{"formula": "MoN4NbTi2", "sg": "P3m1, No. 156", "case": "[1-100] axis strained by +1%, remaining dimensions unchanged", "xc": "GGA-PBE", "calculated bandgap [eV]": 0.00}